Within HSE, Cr substituting for vanadium in VCa2O3 (space group C2/m) (substitution level 1/8) is found to have a calculated widest band gap in the vicinity of the Fermi level of 2.918 eV, a calculated ε(lowest unoccupied) − ε(highest occupied) of 2.918 eV, a net spin magnetisation per cell of 1 μB and a largest on-site spin moment of 3.378 μB.
Within GGA-PBEsol, the (001) Al2NiSc surface (space group Cmcm) (film 13.3 angstroms in thickness) is found to have a mean density of states in a window of roughly ±0.2 eV centred on EF of 0.572 states/eV per atom.
Within PBEsol+DMFT, a neutral Pt monovacancy in PtCo2Rh (space group P4/mmm) (periodic cell with 32 atoms) is found to have a maximum dynamically screened moment of a d shell in the paramagnetic state of 1.311 μB and a largest unscreened (instantaneous) d-shell local moment of 1.833 μB.
Au substituting for Si in Ta2Si (ditantalum silicide) (space group I4/mcm) (substitution level 1/8) was studied in r²SCAN, where its mean density of states in a window of roughly ±0.4 eV centred on EF equals 0.553 states/eV per atom.
Within GGA-PBEsol, Bi substituting for Sn (next to 1 Ge and 3 Sn) in Sn5Ge2Si5 (space group Pm) (substitution level 1/10) is found to have a mean density of states in a window of roughly ±0.4 eV centred on EF of 0.205 states/eV per atom.
Ga4YbMg (space group P-6m2) was studied in HSE, where its mean density of states in a window of roughly ±0.2 eV centred on EF equals 0.165 states/eV per atom.
A neutral Mg monovacancy in RhMg2Si (space group P63/mmc) (pure-element reservoirs, 32-atom supercell) was studied in r²SCAN, where its E_form equals 1.05 eV.
Within r2SCAN+rVV10, CuHf3 (space group P4/mmm) is found to have a mean density of states in a window of roughly ±0.2 eV centred on EF of 0.762 states/eV per atom and a ⟨vF⟩ of 2.749 10⁵ m/s.
A neutral N interstitial in KH2N (space group P21212) (32-atom cell) was studied in r²SCAN (remark: doubtful: the result may have an error that comes from the set-up or the analysis), where its largest on-site spin moment equals 0.171 μB.
Within PBEsol+SOC, the (010) HoH2O2Cl surface (space group P21/m) (film 3.6 angstroms in thickness) is found to have a CBM depth below vacuum of 5.12 eV.
A (110) film of ZnBa (approx. thickness 11 Å, La instead of the outermost Ba) was studied in GGA-PBEsol, where its work function equals 3.17 eV.
MoNa2F6 (space group P-31m) was studied in GGA-PBEsol, where its magnetization M equals 0.22 Bohr magnetons per atom.
Within GGA-PBEsol, P substituting for Bi in InBi (space group P4/nmm) (1 in 16) is found to have an a-axis length of 4.865 Å, a c lattice constant of 4.881 Å, an avg. dopant–NN distance (4 neighbors) of 2.729 Å and a relative change in mean atomic volume of -1.308 %.
A neutral Sn monovacancy in Sn2InNi3 (space group P6/mmm) (pure-element reservoirs, 36-atom supercell) was studied in BEEF-vdW, where its E_form equals 1.87 eV.
Within rev-vdW-DF2, a neutral Pt monovacancy (12-fold site) in CuPt3Sc2Si4 (space group P-4m2) (periodic cell with 40 atoms) is found to have a mean density of states in a window of roughly ±0.4 eV centred on EF of 0.442 states/eV per atom.
half-Heusler NiErSb (space group F-43m) was studied in mBEEF, where its mean density of states in a window of roughly ±0.2 eV centred on EF equals 2.228 states/eV per atom, its ⟨vF⟩ equals 0.277 10⁵ m/s, its spin polarization near the Fermi level equals -97.37 % and its largest on-site spin moment equals 2.640 μB.
Within rev-vdW-DF2, the (100) Ni3Ge surface (space group I4/mmm) (film 7.2 angstroms in thickness) (remark: doubtful: it includes the strain energy of another functional's geometry) is found to have a surface energy per unit area of 2.07 J m-2.
Within r²SCAN, the (001) Si3C surface (space group Cmcm) (film 10.0 angstroms in thickness) is found to have a mean density of states in a window of roughly ±0.2 eV centred on EF of 0.228 states/eV per atom.
W substituting for Nb in Nb4Sr3O12 (space group Im-3) (substitution level 1/8) was studied in HSE, where its energy of substitution equals 2.66 eV.
the (110) Rh4CrTi5 surface (space group P4/mmm) (film 6.3 angstroms in thickness) was studied in r²SCAN (remark: doubtful), where its surface energy per unit area equals 1.95 J m-2.
Cs2CeCl6 (dicesium cerium hexachloride) (space group P-3m1) was studied in OFR2, where its formation enthalpy equals -2.22 eV per atom. In experiments on Cs2CeCl6 (phase not stated), the formation enthalpy is -1974.1 kJ/mol, or -2.2733 eV/atom (298 K).
Within r2SCAN+D3(BJ), a sheet of In3BiTe6 (space group P21/m) (layer count 1) is found to have a mean nearest-neighbour (NN) spacing of 2.857 Å, a geometric thickness (center to center of the outermost atoms) of 10.83 Å, an a-axis length of 4.241 Å and a b-axis lattice constant of 12.52 Å.
Within GGA-PBEsol, the (11-20) surface of Mg4Ag3Sn (space group R-3m) (9.5 Å film) (remark: doubtful) is found to have a mean density of states in a window of roughly ±0.2 eV centred on EF of 0.341 states/eV per atom.
Within r²SCAN, the (100) Pd2CeSi2 surface (space group I4/mmm) (film 4.1 angstroms in thickness) is found to have a mean density of states in a window of roughly ±0.2 eV centred on EF of 0.913 states/eV per atom, a spin polarization near the Fermi level of 14.74 % and a largest on-site spin moment of 0.943 μB.